Computed values

NaCl-type SeSn; PBE (remark: doubtful: it includes the strain energy of another functional's geometry); formation energy per atom: -0.44 eV atom⁻¹; vs measured: SeSn (Pnma): formation enthalpy -88.7 kJ/mol
N₅Ti₂V₂Zr in Immm, No. 71; WC (remark: doubtful: it includes the strain energy of another functional's geometry); formation energy per atom: -1.79 eV atom⁻¹